DFT results

Formula, Space group, Case, Functional, Remark, Result
Ti4C3N(11-20) slab, R-3m, 6.0-Å-thick slab, BLYP, -, density of states within about 0.2 eV of the Fermi energy 0.467 states/eV per atom
Si4C3Ge, Cm, -, GGA-PBE, -, density of states within about 0.4 eV of the Fermi energy 0.129 states/eV per atom
ScInYGaN4, P2/m, "neutral In-on-Sc antisite, 32-atom cell, from the pure elements", BLYP, doubtful: it includes the strain energy of another functional's geometry, defect formation energy 4.9 eV
ordered PtGe0.25Si0.75, Pm, "Ag substitutional on Pt (site 3 of 4), 1 of 16 replaced", GGA-PBE, doubtful: it includes the strain energy of another functional's geometry, ΔE_sub 1.9 eV